Crystal  Symmetry  System  Functional  Remark  Result  experiment
BiAu$_{2}$In  P$\bar{6}$m2  -  PBEsol  -  V/N 23.6 Å^3/atom  -
ordered AlP$_{0.5}$As$_{0.5}$  P1  -  RPBE  doubtful  electron effective mass 0.31 m₀  -
zirconium trichloride  P6$_{3}$/mcm  P$_{\mathrm{Cl}}$, 1 in every 18 substituted  r²SCAN+D3(BJ)  doubtful  near-Fermi-level density of states (DOS, window half-width ≈ 0.4 eV) 0.072 states/eV per atom  -
Sr$_{2}$CN$_{2}$Cl$_{2}$  C2/m  -  HSE06@PBE  -  calculated energy band gap 5.52 eV  -
BiSbSeTe$_{2}$  P2/m  freestanding sheet, 1-layer slab  optB88-vdW  doubtful  direction-averaged hole mass m$_{h}$ (harmonic mean) 0.269 m₀  -
PbSi$_{2}$Ge$_{3}$  Cm  -  LDA  -  calculated energy band gap 0.00 eV  -
InSc$_{2}$YN$_{4}$  I$\bar{4}$m2  (100) face, 6.9 Å thick film  PBE  -  electron affinity χ 2.54 eV  -
VNb$_{2}$ScB$_{4}$  Amm2  -  PBE  -  incompressibility 218 GPa  -
silver  Cmcm  -  PBEsol  -  near-Fermi-level density of states (DOS, window half-width ≈ 0.4 eV) 0.265 states/eV per atom; unscreened plasma energy averaged over polarisation directions 9.078 eV; bulk resistivity × MFP, directional mean 8.249 10⁻¹⁶ Ω m²  Ag (Fm-3m): plasma energy 9.12 eV (Drude model)
AgCo  P$\bar{6}$m2  (11$\bar{2}$0) face, 9.3 Å thick film  WC  doubtful  total magnetic moment per atom 0.88 μB/atom  -
MnNb  Cmmm  (010) face, 6.7 Å thick film  LDA  -  total magnetic moment per atom 0.40 μB/atom  -
In$_{3}$La  Pm$\bar{3}$m  (111) face, 10.8 Å thick film  PET-OMAD-S (machine-learned potential)  -  surface formation energy 0.64 J m⁻²  -